1. diamond cubic Si (space group Fd$\bar{3}$m), (C$_{Si}$ + C$_{i}$) complex, charge -1, spin 1/2, about C2v symmetry, nucleus: Si with 4 Si at 2.34 to 2.35 Å, 4.43 Å from the atom with the most spin, mean of 4 alike: DD-PBE0 on HSE06 geometries (remark: the isotropic part lacks core polarization) ²⁹Si a$_{iso}$ -5.97 MHz, ²⁹Si dipolar hyperfine coupling T (A∥ = a$_{iso}$ + 2T) -1.39 MHz